Calculated properties

Within hybrid DFT (HSE06), the (001) surface plane of cubic SnTe (9.4 Å thick layer) is found to have a theoretical energy band gap of 0.5 eV. Experiment gives bulk SnTe (NaCl type, Fm-3m) a band gap of 0.18 eV (at L).

w-BN (P63mc) was studied in DFT-PBE, where its theoretical maximum gap around the Fermi energy equals 5.317 eV and its theoretical energy gap between occupied and unoccupied states equals 5.317 eV. When BN (phase not stated) is measured, the band gap is 5.8 eV (298 K).